Simulation summary

crystal; case; functional; remark; result
bilayer of WSSe (Se-W-S from the bottom) on MoSSe (Se-Mo-S from the bottom) in AbA BaB stacking; stacking sequence read from the bottom up, capital letters denote anions, lattice-matched by strain; optB86b-vdW; "not checked against measurements; sensitive to the choice of valence shells"; interlayer distance between facing atomic planes 3.113 Å
the aqueous reaction HF + [Ga(OH)3(NH2)]⁻ → NH3 + [GaF(OH)3]⁻; undissociated molecules at 1 mol/L in pure water, no explicit solvent; r2SCAN-D4/SMD//B3LYP-D4; "checked against only a few measurements; the continuum hydrates HF too weakly; continuum solvation is poor at so high a charge"; ΔrG(25 °C) -105.8 kJ/mol
reaction Rh(acac)3* → Rh(CH3C(O)CHC(CH2)O)(acac)2* + H* on Rh(111) precovered with 2.5 CH3 per nm²; 1.57 nm² cell, acac: acetylacetonate; optB88-vdW//rev-vdW-DF2; "the same calculation in rev-vdW-DF2 missed its lab check on clean surfaces' barriers; the search may have missed a lower arrangement of the layer"; "activation barrier relative to the adsorbed reactant 0.54 eV; TS energy shift, covered minus clean surface, gas-referenced -0.17 eV"
the gas-phase reaction Al(C2H5)I2 → AlHI2 + C2H4; -; r2SCAN+rVV10//PBE0-D3(BJ); "the same calculation in ωB97M-V missed its lab check on main-group barriers; the saddle lies below the separated products"; single-step activation enthalpy at 298 K 130.2 kJ/mol
H-covered Si(001)-2×1, strained by +3.0% in its plane; reaction H(g) + H* → H2(g) (abstraction by a radical) at a surface Si atom, slab model with a 2.51 nm² lateral cell; rev-vdW-DF2//r2SCAN+rVV10; not checked against measurements; "net reaction energy including product desorption, from separated reactants to separated products -1.30 eV; ΔE_rxn from the separated reactants to the adsorbed products, prior to desorption -1.34 eV; energy of desorption of the gaseous product 0.03 eV"
P replacing Si at the (112)[1-10] STGB in C11b MoSi₂; most open Si substitutional site, solute coverage 1/0.82 nm⁻²; r2SCAN meta-GGA; not checked against measurements; E_seg relative to a substitutional site in bulk MoSi₂ (negative if bound) -0.14 eV
amorphous In-Ga-Zn oxide (In:Ga:Zn = 2:1:3); "Zn atom (with a share of the trapped electrons; neighbours O at 1.94, 2.03 and 2.05 Å; nearest metal In at 2.80 Å; 1.71 Å from the defect) at an O vacancy (charge 0; the missing O was bonded to 1 In, 1 Ga and 2 Zn; nearest metals Zn at 1.7 Å, In at 1.7 Å, Ga at 2.0 Å, Zn at 2.4 Å and Zn at 3.5 Å)"; HSE06 ΔSCF on r2SCAN geometries; "not checked against measurements; a learned potential made the glass; it may ionize in a larger cell; includes a lasting rearrangement of the glass"; Zn 2p chemical shift in binding energy, referenced to the average of all Zn sites in the defect-free film 0.08 eV
gas-phase reaction CoCl2(NCMe) → CoCl2 + MeCN; NCMe: acetonitrile; a collision-limit estimate on ωB97M-V//PBE0-D3(BJ); not checked against measurements; "log10 of the upper limit to the high-pressure-limit rate constant (s⁻¹) at 200 °C 7.1; log10 of the upper limit to the high-pressure-limit rate constant (s⁻¹) at 300 °C 8.6; log10 of the upper limit to the high-pressure-limit rate constant (s⁻¹) at 400 °C 9.6"